Calculated properties

1. a 5-atom Al cluster on bare InP(110), lowest form found, unreacted with the surface: GGA-PBEsol (remark: the same calculation in r2SCAN+rVV10 missed its lab check; may include a change of the surface itself; the intact adatom is only metastable; rests on an intact structure that is metastable against reacting with the surface; the flat form isn't level) energy gain per atom on clustering of isolated adatoms (positive if clustering is favourable) 0.44 eV, reaction energy for cluster(N) → cluster(N−1) + isolated adatom, all adsorbed 0.49 eV
2. interstitial H inside the layer in free-standing monolayer 1T-ZrSe2: HSE06 hybrid DFT (remark: the same atoms are lower as another defect; such values missed their lab check) (−/+) level relative to the valence band maximum 0.53 eV, (−/+) level's depth below the conduction band minimum 0.68 eV, (+1/-1) charge transition level relative to the vacuum level -5.65 eV
3. the aqueous cleavage of the Si-O bond of Si(OH)2-O in the ring Si(OH)2O(SiH2O)4 (a cluster model of SiO2) by HF2⁻, 3 further explicit waters, etchant at 1 mol/L, associative path: PBE0-D3(BJ)/SMD//B3LYP-D4 (remark: this method missed its lab check; rough, as its top isn't a saddle) effective activation Gibbs energy at 25 °C (maximum rise above the lowest preceding minimum, reactants included) 45.4 kJ/mol, decadic logarithm of the Eyring–Polanyi rate per bond in s⁻¹ at 25 °C with etchant at 1 mol dm⁻³ 4.8
4. Ga_Si near the interface of the Si₃N₄-capped polar faces of Al₀.₂₅Ga₀.₇₅N, 1.7 Å into a-Si₃N₄ from interface 1, where Si₃N₄ meets the metal-polar (0001) face of Al₀.₂₅Ga₀.₇₅N, site with 4 bonds to N: HISS (remark: one site in one model; involves a charge at which the stack's own anions bond to each other; the same calculation in HSE06 missed its lab check) (+1/0) charge transition level above the VBM of Al₀.₂₅Ga₀.₇₅N 1.05 eV
5. tetragonal (P42/nmc) Hf₀.₅Zr₀.₅O₂ co-doped with 9.38 at.% Ga and 9.38 at.% P (cation basis), no applied stress, one SQS realization with cell contents Hf₁₃Zr₁₃Ga₃P₃O₆₄: HSE06 hybrid DFT (remark: not checked against measurements; the tetragonal cell is distorted, and is tetragonal only on average) shortest pseudocubic lattice parameter 5.060 Å, middle pseudocubic lattice parameter 5.062 Å, maximum pseudocubic lattice parameter 5.181 Å
6. initially clean rutile GeO₂(110) with 2.8 O atoms per nm² each replaced by 2 Br atoms, removal of one surface atom as GeBr4(g), in-plane supercell area: 1.07 nm2: r2SCAN+rVV10 (remark: not checked against measurements; an upper bound; sensitive to the slab's thickness) energy cost of removal at the easiest site found, with any ligands abstracted from the surface 2.44 eV
7. formation of SiH₃* and H* from SiH₄* on the Co/Si-terminated CoSi(100) slab with CO preadsorbed at a surface density of 3.4 nm⁻², periodic surface cell of 1.17 square nanometres: optB88-vdW//rev-vdW-DF2 (remark: not checked against measurements; it may split as it lands) reaction energy relative to isolated adsorbed species, without coadsorbate interactions -0.21 eV
8. pristine (101) facet of anatase TiO₂, Ga atom (bonded to 3 C, and to O of the surface) of intact adsorbed GaMe3, adsorbed at an areal density of 0.86/nm²: r2SCAN+rVV10 smallest bond length d(Ga–C) 1.97 Å, longest Ga-C bond distance 1.99 Å, Ga–O(surf) bond length 2.14 Å, height relative to the topmost heavy atom of the surface before adsorption 1.9 Å
9. GaN in the flat-layer P6_3/mmc-type hexagonal structure (planarity imposed), with Be on 4.17% and Ti on 4.17% of cation sites, no applied stress, one SQS realization with cell contents Ga₄₄Be₂Ti₂N₄₈: r2SCAN meta-GGA (remark: not checked against measurements) a 3.285 Å, c-axis length 4.756 Å
10. Ta2AlC (P63/mmc), Si on Ta's site: RPBE on r2SCAN geometries (remark: not checked against measurements) heat of solution of silicon (references: bulk Si and bulk Ta) 3.62 eV
11. amorphous In-Zn mixed oxide with a molar In-to-Zn ratio of 1:5, O atom (neighbours Zn at 1.89 Å (which has 4 O), Zn at 1.97 Å (4 O), Zn at 1.98 Å (4 O), Zn at 2.05 Å (4 O)), non-defective cell, melt-quench realization 5: r2SCAN meta-GGA (remark: not checked against measurements; a learned potential made the glass) O 1s BE shift (initial state only) vs. mean O BE of the defect-free film 0.07 eV
12. gaseous Se(NH2)(OiPr), name: amido(isopropoxo)selenium: binary-encounter-Bethe (BEB) theory on G0W0 levels//ωB97X-D3(BJ) (remark: not checked against measurements) kiz (Maxwellian, Te = 2 eV) 5.6e-16 m³/s, kiz (Maxwellian, Te = 3 eV) 4.1e-15 m³/s, kiz (Maxwellian, Te = 5 eV) 2.5e-14 m³/s, kiz (Maxwellian, Te = 10 eV) 1.2e-13 m³/s